First-principles data

We ran PBEsol+D3(BJ) on periclase (magnesium oxide) and found that its mean electron mass is 0.35 m_e.
We ran PBEsol on tetragonal GaAl2P3 in I-4m2 (ε_biax = +2% in the (100) plane) (remark: doubtful) and found that its mean electron mass is 0.34 m_e.
We ran WC on SrCaO2 in P-6m2 and found that its mean electron mass is 0.76 m_e.
When orthorhombic Ca2ZrTiO6 in Amm2 is calculated with r2SCAN+rVV10, the mean electron mass is 1.09 m_e.